First-principles data

FeBa2O2F2 [I4/mmm]
functional: PET-OMat-S (machine-learned potential)
compression modulus: 71 GPa

PtBaSeO6 [P312]
functional: PET-OMat-S (machine-learned potential)
compression modulus: 97 GPa

Au2SrGeS2Se2 [C2]
functional: PET-OMat-S (machine-learned potential)
compression modulus: 22 GPa

GaPS2Se2 [C2]
functional: PET-OMat-S+D3(BJ) (machine-learned potential)
compression modulus: 32 GPa

TiCuZnIn [F-43m]
functional: MACE-MPA-0 (machine-learned potential)
compression modulus: 92 GPa

LaYV2O8 [I-4m2]
functional: PET-OMAD-S (machine-learned potential)
compression modulus: 114 GPa

Cs3ZnF6 [P-1]
functional: PET-MAD-S 1.6 (machine-learned potential)
remark: doubtful
compression modulus: 35 GPa

In9MoNb2 [Fmmm]
functional: PBEsol
compression modulus: 106 GPa

Zn3BeSeTe3 [R3m]
functional: PET-MAD-S 1.6+D3(BJ) (machine-learned potential)
compression modulus: 53 GPa

CuInSrS3 [Cmcm]
functional: LDA
compression modulus: 67 GPa

Cu2V3 [I4/mmm]
functional: SevenNet-0 (machine-learned potential)
compression modulus: 228 GPa

Al3CoTi2 [R-3m]
functional: SevenNet-0 (machine-learned potential)
compression modulus: 131 GPa